DFT results

compound	space group	theory	atomic volume [A^3/atom]
tantalum vanadium oxide (Ta3VO10)	P1, #1	PET-OMat-S+D3(BJ) (machine-learned potential)	12
YScInGa	F-43m	GGA-PBEsol	22